Formula, Case, Functional, Remark, Ionization potential [eV]
SnGeTe2, 2D sheet, rSCAN, doubtful, 4.95
ZrSeHI, "2D sheet, bilayer, 180° twist, Se on top of I", r2SCAN+D3(BJ), doubtful, 3.13
Sc2Se3, sheet, N12-SX, -, 6.80
Te2Se, sheet, r2SCAN+D3(BJ), doubtful, 5.84
Ga2TeSe, 2D sheet, r2SCAN+D3(BJ), doubtful, 5.34
calcium indium sulfide Ca2In2S5, "2D sheet, 2L, θ = 180°, S atop S", rVV10, -, 5.78
Sb2S2Te, "2D sheet, bilayer, 0° twist, S atop Te", LDA, -, 6.04
GaTeSiAs, 2D sheet, BEEF-vdW, doubtful, 5.59
Sb2SSe2, sheet, HSE06+D3, -, 5.76
indium gallium selenide InGaSe2, "2D sheet, double layer, 180° relative rotation, Se facing a hollow of the other layer", LDA, doubtful, 5.48
BSe, "2D sheet, bilayer, parallel stacking, Se over Se", LDA, -, 5.76
nickel oxide NiO2, "2D sheet, bilayer, 0° twist, O atop Ni", HISS, -, 10.48
PbAt2, "2D sheet, bilayer, one layer rotated by 180°, At over deeper-lying At", SCAN+rVV10, -, 5.96
SnHgSe2, "sheet, two layers, parallel, Se over Se", r2SCAN+rVV10, doubtful, 4.35
NbS2H, "2D sheet, bilayer, 0° twist, S atop H", HSE03, -, 6.68
SrH2S2, "2D sheet, bilayer, 0° twist, H atop S", LDA, -, 5.23
Te2As2S, "sheet, two layers, parallel, Te over S", sX-LDA, -, 5.25
Po2Bi2S, "2D sheet, bilayer, parallel stacking, Po over Po", r2SCAN+D3(BJ), -, 4.96
GaAlSeS, "sheet, two layers, turned 180°, Se over Se", HSE06+D3, doubtful, 5.50
gallium selenide GaSe, "2D sheet, bilayer, parallel stacking, Se over Se", HSEsol, -, 6.11
LuOBr, "2D sheet, bilayer, 0° twist, Br atop O", HSE06+D3, -, 7.99
TlCaSCl, 2D sheet, r2SCAN+rVV10, doubtful, 7.26
VSe2H, "2D sheet, bilayer, parallel stacking, Se over Se", r2SCAN, -, 5.88
SnAt2, "2D sheet, 2L, θ = 180°, At atop At", LDA+SOC, -, 5.03
CrSCl, "2D sheet, 2L, θ = 180°, Cl atop Cl", HISS, doubtful, 8.49
HfSSe, "2D sheet, bilayer, 0° twist, Se atop Hf", LDA, doubtful, 5.71
Ag2BrI, "2D sheet, bilayer, parallel stacking, I above a hollow site", r2SCAN+D3(BJ), doubtful, 6.34
SiS2, 2D sheet, MS1, -, 6.71
PbZnSeTe, "sheet, two layers, turned 180°, Se over Zn", v2-sregTM, doubtful, 5.42
SiP, "2D sheet, double layer, 180° relative rotation, P facing a hollow of the other layer", r2SCAN+D3(BJ), -, 5.63
LaFI2, "sheet, two layers, turned 180°, I over La", rev-vdW-DF2, -, 6.56
SnZnS2, sheet, r2SCAN, doubtful, 4.22